Formula, Space group, Functional, Result
CsAcS2, R-3m, HSE06 hybrid DFT, computed lowest direct bandgap 3.68 eV; computed band gap including spin-orbit coupling 3.50 eV; computed SOC-corrected minimum direct gap 3.52 eV
C20H24CoN14O4, P-1, r²SCAN+rVV10 shifted to the HSE06 gap, static index of refraction (electronic only) 1.67; ε_inf 2.79; real part of the complex refractive index at 589 nm 1.69; Δn (long-wavelength limit) 0.235; birefringence Δn at 589 nm 0.253; Abbe no. 45
MgMoPoO6, P2_12_12, HSE06 hybrid DFT, computed E_g 4.2 eV
K2HgNpS4, P2/m, r²SCAN+rVV10, saturation magnetic polarisation J_s 0.17 T
Ta3Nb8Pt2, P-1, r2SCAN meta-GGA, V/N 17 A^3/atom
alpha-NaFeO2, R-3m, r²SCAN+U, Curie-Weiss temperature θ_CW 68 K
Hf3Pd2AuAl3, P-62m, r2SCAN meta-GGA, elastic modulus c11 220 GPa; elastic modulus c12 89.5 GPa; elastic modulus c13 143 GPa; elastic modulus c33 183 GPa; elastic modulus c44 84.9 GPa
K4OsO4, C2/m, r2SCAN meta-GGA, V/N 19 A^3/atom